Calculated properties

Task: estimate the HSE06 hybrid DFT result for Fe3PtPd2(110) (Pmmm, No. 47) (film 6.5 angstroms in thickness).
Answer: magnetic moment 1.81 μB per atom

Task: estimate the HISS result for HfTiCu(101) (P4/mmm, No. 123) (film 11.7 angstroms in thickness).
Answer: calculated bandgap 0.00 eV